{"compound": "Li3In3Sn5", "space_group": "P-42m", "method": "r2SCAN+rVV10", "magnetization M [μB/atom]": 0.00}